compound  space group  case  theory  remark  electron affinity [eV]
Ga<sub>3</sub>As<sub>2</sub>Sb  Imm2  (100) surface plane, 4.1 Å film  GGA-PBE  -  3.51
HfTiO4  C2/m  (001) surface, 19.4 Å film  r²SCAN  -  3.42
SrHfO<sub>3</sub>  Pnma  (001) surface plane, 8.6 Å film  GGA-PBEsol  -  2.19
InSbSeTe<sub>2</sub>  R3m  nanosheet, 1 layer  r²SCAN+D3(BJ)  doubtful  5.18
ordered CsCl<sub>0.5</sub>I<sub>0.5</sub>  R-3m  (10-10) surface plane, 10.1 Å film  PBE0@PBE  -  1.15
monoclinic ZnWO<sub>4</sub>  -  (010) surface plane, 11.4 Å film  r²SCAN  -  4.06
InGaAl2P4  R3m  (11-20) surface, 5.9 Å film  GGA-PBE  -  5.07
As<sub>2</sub>Se<sub>3</sub>  -  nanosheet  r²SCAN  -  4.50
diamond cubic Si  -  (001) surface plane, 12.2 Å film, hydrogen-capped  HSE  -  3.63
Al<sub>2</sub>GaAs<sub>3</sub>  Imm2  (010) surface plane, 18.3 Å film  r²SCAN  -  4.12
HfSnS2Se2  Pm  sheet, 2 layers  HSE  doubtful  6.11
InAlO<sub>3</sub>  R3m  (11-20) surface plane, 6.5 Å film  HSE06@PBE  -  4.47
ZnPTe<sub>3</sub>  C2/m  nanosheet, 1 layer  optB88-vdW  -  4.53
Li<sub>3</sub>Al<sub>2</sub>GaO<sub>6</sub>  P31m  (10-10) surface plane, 4.6 Å film  GGA-PBE  -  3.77
Al2GaInN4(010) surface  Cm  4.8 Å film  PBE+D3(BJ)  -  4.19
AlGaO3  R3c  (11-20) surface, 9.8 Å film  HSE  -  4.29